Simulation summary

1. NbRu₃Ni₂Al₄(0 1 0) slab (Amm2), 8.4 Å film: PBEsol work function 4.90 eV
2. TaW2Mo (Imm2), (010) surface, 4.5 Å film: r²SCAN work function 4.56 eV